According to Boltzmann equation in the hybrid HSE06, rhombohedral La4Ti3O12 (R-3) (temperature: 300) has a κl,avg (HSE06, T = 300 K) of 2.6 W m⁻¹ K⁻¹, a phonon thermal conductivity κph in the direction where it is lowest, from the Boltzmann equation with HSE06 at 300 K of 2.35 W m⁻¹ K⁻¹, a κL,max/κL,min at 300 K (HSE06, BTE) of 1.16, a mean fractional phonon linewidth ⟨Γ/ω⟩ at T = 300 K from HSE06 of 3.6 % and a coherence (tunnelling) conductivity normalised to total κL at 300 K (HSE06 + BTE) of 27.00 %.
At the Boltzmann equation in the hybrid HSE06 level, tetragonal MgVO2 (P4/mmm) (temperature: 300) (remark: without scattering by spins) shows a κl,avg (HSE06, T = 300 K) of 39.8 W m⁻¹ K⁻¹, a phonon thermal conductivity κph in the direction where it is lowest, from the Boltzmann equation with HSE06 at 300 K of 35.14 W m⁻¹ K⁻¹ and a κL,max/κL,min at 300 K (HSE06, BTE) of 1.20.
According to Boltzmann equation in the hybrid HSE06, orthorhombic ordered Cs0.5Rb0.5Bi (P212121) (temperature: 300) has a κl,avg (HSE06, T = 300 K) of 0.19 W m⁻¹ K⁻¹, a phonon thermal conductivity κph in the direction where it is lowest, from the Boltzmann equation with HSE06 at 300 K of 0.14 W m⁻¹ K⁻¹, a κL,max/κL,min at 300 K (HSE06, BTE) of 1.96, an average phonon broadening relative to mode frequency at 300 K from the BTE with the HSE06 hybrid functional of 5.71 % and a coherence (tunnelling) conductivity normalised to total κL at 300 K (HSE06 + BTE) of 31.26 %.
According to Boltzmann equation in the hybrid HSE06, rhombohedral K6NaCaSc(CN2)6 (R3m) (temperature: 300) has a κl,avg (HSE06, T = 300 K) of 0.89 W m⁻¹ K⁻¹, a phonon thermal conductivity κph in the direction where it is lowest, from the Boltzmann equation with HSE06 at 300 K of 0.67 W m⁻¹ K⁻¹, a κL,max/κL,min at 300 K (HSE06, BTE) of 1.48, an average phonon broadening relative to mode frequency at 300 K from the BTE with the HSE06 hybrid functional of 7.92 % and a coherence (tunnelling) conductivity normalised to total κL at 300 K (HSE06 + BTE) of 58.41 %.
At the Boltzmann equation in the hybrid HSE06 level, tetragonal ordered TiGe0.75Si0.25O4 (P-42m) (temperature: 300) shows a κl,avg (HSE06, T = 300 K) of 16.7 W m⁻¹ K⁻¹, a phonon thermal conductivity κph in the direction where it is lowest, from the Boltzmann equation with HSE06 at 300 K of 15.15 W m⁻¹ K⁻¹, a κL,max/κL,min at 300 K (HSE06, BTE) of 1.16 and an average phonon broadening relative to mode frequency at 300 K from the BTE with the HSE06 hybrid functional of 1.53 %.
At the Boltzmann equation in the hybrid HSE06 level, cubic RaHfO3 (Pm-3m) (temperature: 300) shows a κl,avg (HSE06, T = 300 K) of 12.4 W m⁻¹ K⁻¹, a phonon thermal conductivity κph in the direction where it is lowest, from the Boltzmann equation with HSE06 at 300 K of 12.42 W m⁻¹ K⁻¹, a κL,max/κL,min at 300 K (HSE06, BTE) of 1.00, an average phonon broadening relative to mode frequency at 300 K from the BTE with the HSE06 hybrid functional of 1.48 % and a coherence (tunnelling) conductivity normalised to total κL at 300 K (HSE06 + BTE) of 2.11 %.
At the Boltzmann equation in the hybrid HSE06 level, Cs4BaSr3As4O12 (R3) (temperature: 300) shows a κl,avg (HSE06, T = 300 K) of 0.42 W m⁻¹ K⁻¹, a phonon thermal conductivity κph in the direction where it is lowest, from the Boltzmann equation with HSE06 at 300 K of 0.42 W m⁻¹ K⁻¹, a κL,max/κL,min at 300 K (HSE06, BTE) of 1.01, an average phonon broadening relative to mode frequency at 300 K from the BTE with the HSE06 hybrid functional of 6.36 % and a coherence (tunnelling) conductivity normalised to total κL at 300 K (HSE06 + BTE) of 48.74 %.
At the Boltzmann equation in the hybrid HSE06 level, trigonal CaAs2O6 (P-31m) (temperature: 300) shows a κl,avg (HSE06, T = 300 K) of 18.0 W m⁻¹ K⁻¹, a phonon thermal conductivity κph in the direction where it is lowest, from the Boltzmann equation with HSE06 at 300 K of 7.50 W m⁻¹ K⁻¹, a κL,max/κL,min at 300 K (HSE06, BTE) of 3.09, an average phonon broadening relative to mode frequency at 300 K from the BTE with the HSE06 hybrid functional of 0.80 % and a coherence (tunnelling) conductivity normalised to total κL at 300 K (HSE06 + BTE) of 2.00 %.
At the Boltzmann equation in the hybrid HSE06 level, rhombohedral IrBO3 (R-3c) (temperature: 300) shows a κl,avg (HSE06, T = 300 K) of 84.5 W m⁻¹ K⁻¹, a phonon thermal conductivity κph in the direction where it is lowest, from the Boltzmann equation with HSE06 at 300 K of 77.71 W m⁻¹ K⁻¹, a κL,max/κL,min at 300 K (HSE06, BTE) of 1.13, an average phonon broadening relative to mode frequency at 300 K from the BTE with the HSE06 hybrid functional of 0.48 % and a coherence (tunnelling) conductivity normalised to total κL at 300 K (HSE06 + BTE) of 0.35 %.
According to Boltzmann equation in the hybrid HSE06, rhombohedral ordered Mg0.5Zn0.5O (R-3m) (temperature: 300) has a κl,avg (HSE06, T = 300 K) of 10.9 W m⁻¹ K⁻¹, a phonon thermal conductivity κph in the direction where it is lowest, from the Boltzmann equation with HSE06 at 300 K of 9.55 W m⁻¹ K⁻¹, a κL,max/κL,min at 300 K (HSE06, BTE) of 1.22, an average phonon broadening relative to mode frequency at 300 K from the BTE with the HSE06 hybrid functional of 2.95 % and a coherence (tunnelling) conductivity normalised to total κL at 300 K (HSE06 + BTE) of 4.14 %.
According to Boltzmann equation in the hybrid HSE06, rhombohedral Mg2BN2Cl (R-3m) (temperature: 300) has a κl,avg (HSE06, T = 300 K) of 8.6 W m⁻¹ K⁻¹, a phonon thermal conductivity κph in the direction where it is lowest, from the Boltzmann equation with HSE06 at 300 K of 4.98 W m⁻¹ K⁻¹, a κL,max/κL,min at 300 K (HSE06, BTE) of 2.08, an average phonon broadening relative to mode frequency at 300 K from the BTE with the HSE06 hybrid functional of 1.76 % and a coherence (tunnelling) conductivity normalised to total κL at 300 K (HSE06 + BTE) of 2.82 %.
According to Boltzmann equation in the hybrid HSE06, wurtzite ZnS (P63mc) (temperature: 300) has a κl,avg (HSE06, T = 300 K) of 36.2 W m⁻¹ K⁻¹, a phonon thermal conductivity κph in the direction where it is lowest, from the Boltzmann equation with HSE06 at 300 K of 35.87 W m⁻¹ K⁻¹, a κL,max/κL,min at 300 K (HSE06, BTE) of 1.03, an average phonon broadening relative to mode frequency at 300 K from the BTE with the HSE06 hybrid functional of 1.91 % and a coherence (tunnelling) conductivity normalised to total κL at 300 K (HSE06 + BTE) of 0.20 %. When ZnS (cubic, F-43m) is measured, the thermal conductivity is 0.27 W/(cm K), or 27 W/(m K) (300 K).